Computed values

| crystal | symmetry | functional | cell volume per atom [Å³/atom] |
|---|---|---|---|
| V4MoWNi2 | Cmmm | r2SCAN+rVV10 | 13.1 |